Computed values

## AlTaO4(110) (I41md, No. 109)
r2SCAN results
surface energy: 1.32 J/m²

## Zr6SiB11 (P-62m), (11-22) surface
r2SCAN results
surface energy: 2.42 J/m²

## Ag3Ge5P6(211) (I-43m, No. 217)
r2SCAN results
remark: may be polar
surface energy: 0.89 J/m²

## Hf6O(2-1-12) (P-31c, No. 163)
r2SCAN results
surface energy: 2.12 J/m²

## W2B (I4/mcm), (112) surface
r2SCAN results
surface energy: 3.55 J/m²

## Tc2GaAlGe2(110) (P4mm, No. 99)
r2SCAN results
surface energy: 1.85 J/m²

## Ca2Cu3Zn14(10-11) (R-3m, No. 166)
r2SCAN results
surface energy: 1.11 J/m²

## ZnTaO3(102) (P-1, No. 2)
r2SCAN results
surface energy: 0.62 J/m²